Calculated properties

According to a learned potential, on slabs that it relaxed and DFT didn't, bixbyite Al2O3 (Ia-3) (face: (1 1 0)) has a mean surface energy of the equilibrium shape, from slabs that a learned potential relaxed and DFT didn't of 1.36 J/m², a share of the equilibrium shape on its main form of face, from slabs that a learned potential relaxed and DFT didn't of 100 %, a flatness of the equilibrium shape, from slabs that a learned potential relaxed and DFT didn't of 1, an elongation of the equilibrium shape, from slabs that a learned potential relaxed and DFT didn't of 1, a sphericity of the equilibrium shape, from slabs that a learned potential relaxed and DFT didn't of 0.85 and a share of the equilibrium shape on {110}, from slabs that a learned potential relaxed and DFT didn't of 0.00 %.
According to a learned potential, on slabs that it relaxed and DFT didn't, Cs18Br19 (P2/m) (face: (3 1 0)) has a mean surface energy of the equilibrium shape, from slabs that a learned potential relaxed and DFT didn't of 0.11 J/m², a share of the equilibrium shape on its main form of face, from slabs that a learned potential relaxed and DFT didn't of 65 %, a flatness of the equilibrium shape, from slabs that a learned potential relaxed and DFT didn't of 3.72, an elongation of the equilibrium shape, from slabs that a learned potential relaxed and DFT didn't of 1.03, a sphericity of the equilibrium shape, from slabs that a learned potential relaxed and DFT didn't of 0.68 and a share of the equilibrium shape on {310}, from slabs that a learned potential relaxed and DFT didn't of 15 %.